Simulation summary

1. monoclinic HfO$_{2}$, Os$_{\mathrm{Hf}}$, charge 0, spin 1, about C1 symmetry, nucleus: O with 1 Os at 2.01 Å and 2 Hf at 2.11 to 2.16 Å, 2.01 Å from the atom with the most spin: HSE06 ¹⁷O hyperfine coupling (A$_{xx}$ + A$_{yy}$ + A$_{zz}$)/3 -1.92 MHz, axial component of the ¹⁷O hyperfine tensor, (A∥ − A$_{iso}$)/2 -6.28 MHz, ¹⁷O nuclear quadrupole coupling e²Qq/h -4.66 MHz, η$_{EFG}$ 0.05, net spin within the atom's Voronoi cell 0.087 electrons, site-projected net spin of s character (PAW sphere) 0.001 electrons